Simulation summary

When an O atom (bonded to 1 In and 3 Zn; 2.93 Å from the defect) at an O vacancy (charge 0; the missing O was bonded to 1 In, 2 Ga and 1 Zn; nearest metals Ga at 1.6 Å, In at 1.7 Å, Ga at 2.1 Å, Zn at 2.5 Å and Zn at 3.6 Å) in amorphous In-Ga-Zn oxide (In:Ga:Zn = 1:2:1) is calculated with LAK on r2SCAN geometries (remark: such values missed their lab check; a learned potential made the glass), the quadrupole coupling C_Q of ¹⁷O is 1.56 MHz.
When tetrakis(dimethylamido)hafnium adsorbed on a full inhibitor layer of aniline (bound by aniline → C6H6N* + ½ H2; 1.9 per nm²) on Ru(0001) (clean surface) (1.57 nm² periodic slab, gas held at 10 Pa) is calculated with transition-state theory on r2SCAN+rVV10 (remark: not checked against measurements; with estimated vibrations), the log10 of the equilibrium fractional coverage by the intact molecule, ignoring reactions (250 °C) is -7.6.
When an O atom (bonded to 2 In and 1 Ga; 3.26 Å from the defect) at interstitial H (charge +1; as a hydroxyl; nearest metals In at 2.6 Å, In at 2.6 Å, In at 2.8 Å, Ga at 3.3 Å and In at 3.3 Å) in amorphous InGaZnO₄ is calculated with LAK on r2SCAN geometries (remark: such values missed their lab check; a learned potential made the glass), the quadrupole coupling C_Q of ¹⁷O is 3.06 MHz.
We ran ωB97M-V/SMD//B3LYP-D4 on the intermediate in the aqueous cleavage of the Si-O bond of SiF2-O in the ring SiF2O(SiH2O)3 (a cluster model of SiO2) by OH⁻ (3 further explicit waters, etchant at 1 mol/L, associative path; at this point: adduct) and found that its Si-O Wiberg bond order (bond to the leaving group) is 0.66, its intrinsic atomic orbital charge on the central Si is 1.94 e and its intrinsic atomic orbital charge on the leaving O is -1.02 e.
When the gas-phase ion-pair formation e⁻ + Ga(OMe) → Ga⁺ + OCH3⁻ + e⁻ is calculated with CCSD(T)//ωB97X-D3(BJ) (remark: not checked against measurements), the thermochemical threshold energy at 0 K is 8.58 eV.
We ran a collision-limit estimate on ωB97M-V//PBE0-D3(BJ) on the gas-phase reaction Ge(NHtBu)4 → Ge(NHtBu)3 + NHtBu (remark: not checked against measurements) and found that its log10 of an upper bound on the high-pressure rate constant in s⁻¹ (200 °C) is -14.6, its log10 of an upper bound on the high-pressure rate constant in s⁻¹ (300 °C) is -8.5 and its log10 of an upper bound on the high-pressure rate constant in s⁻¹ (400 °C) is -4.1.
We ran LAK on r2SCAN geometries on a Zn atom (bonded to 3 O and 1 H; to 4 O without the defect; 1.73 Å from the defect) at an O vacancy holding one H (charge -1; as H on metal; the missing O was bonded to 1 In and 3 Zn; nearest metals Zn at 1.8 Å, Zn at 2.2 Å, In at 2.3 Å, Zn at 2.5 Å and Zn at 3.1 Å) in amorphous ternary oxide containing indium and zinc in a mole ratio of 1 to 5 (remark: such values missed their lab check; a learned potential made the glass; it may ionize in a larger cell; metals trap two of the electrons, and in HSE06 such forms are almost never as stable as charge +1) and found that its quadrupole coupling C_Q of ⁶⁷Zn is -20.8 MHz.
We ran ωB97X-D3(BJ) on gaseous Fe(CO)2(NO)⁺ (triplet, cation of: dicarbonyl(nitrosyl)iron) and found that its zero-point energy is 0.601 eV, its lowest harmonic wavenumber is 58 cm-1 and its highest harmonic wavenumber is 2322 cm-1.
When C trapped at a vacancy of N in TaN (P-6m2) is calculated with r2SCAN+rVV10 on rescaled r2SCAN geometries (remark: not checked against measurements), the log10 of the vacancies per host atom needed to trap half of the C (100 °C) is -131.1, the log10 of the vacancies per host atom needed to trap half of the C (400 °C) is -72.3 and the log10 of the vacancies per host atom needed to trap half of the C (800 °C) is -45.1.
We ran hybrid DFT (HSE06) on the O_{N}–Li_{Ga} complex in gallium nitride (charge-state-specific ground-state geometry) (remark: not checked against measurements) and found that its lowest principal value of the elastic dipole (positive if it expands the crystal) (charge 0) is -0.6 eV, its middle principal value of the elastic dipole (positive if it expands the crystal) (charge 0) is 3.3 eV and its highest principal value of the elastic dipole (positive if it expands the crystal) (charge 0) is 3.8 eV.
When gaseous Mo(C2H4) (name: (ethylene)molybdenum) is calculated with PBE0-D3(BJ)//ωB97X-D3(BJ) (remark: not checked against measurements), the vertical ionization energy is 7.04 eV, the adiabatic ionization energy is 6.53 eV and the vertical electron affinity is 0.37 eV.
When the gas-phase dissociative electron attachment e⁻ + RuH4 → RuH3⁻ + H is calculated with ωB97M-V//ωB97X-D3(BJ) (remark: not checked against measurements; a ground state's spin is unsure), the thermochemical threshold energy at 0 K is 1.82 eV.
We ran LAK on r2SCAN geometries on an O atom (bonded to 3 In; 3.38 Å from the defect) at an O vacancy (charge +2; the missing O was bonded to 4 In; nearest metals In at 2.1 Å, In at 2.4 Å, In at 2.6 Å, In at 2.6 Å and Zn at 3.4 Å) in amorphous In-Ga-Zn-O (In:Ga:Zn = 10:1:1) (remark: such values missed their lab check; a learned potential made the glass) and found that its quadrupole coupling C_Q of ¹⁷O is 4.60 MHz.
We ran rev-vdW-DF2 on scission of surface-bound CCHCH(C)O into surface-bound CCHCHO and a carbon adatom on Ir(111) (remark: not checked against measurements) and found that its reaction energy (each species adsorbed separately) is -0.81 eV.
We ran ωB97M-V//ωB97X-D3(BJ) on the silyl-transfer reaction AlF₃ + SiHCl₃ → Al(SiCl₃)F₂ + HF in the gas phase (remark: not checked against measurements) and found that its reaction enthalpy at 298 K is 174.6 kJ/mol, its Gibbs energy of reaction at 100 °C and 1 bar is 176.4 kJ/mol, its Gibbs energy of reaction at 200 °C and 1 bar is 177.7 kJ/mol, its Gibbs energy of reaction at 300 °C and 1 bar is 179.0 kJ/mol and its Gibbs energy of reaction at 400 °C and 1 bar is 180.4 kJ/mol.
When the Zn_{Si} defect in 4H-silicon carbide (4H, Si(h) site, neutral charge state, 2 unpaired electrons) is calculated with DFT (r2SCAN) (remark: rough, as its electronic state depends on the k-points), the distance from Zn to C (the nearest C) is 1.98 Å, the stretching force constant between Zn and C (the nearest C) is 6.5 eV/Å², the distance from Zn to C (the 2nd nearest C) is 1.99 Å, the stretching force constant between Zn and C (the 2nd nearest C) is 5.6 eV/Å², the distance from Zn to C (the 3rd nearest C) is 2.09 Å and the stretching force constant between Zn and C (the 3rd nearest C) is 3.0 eV/Å².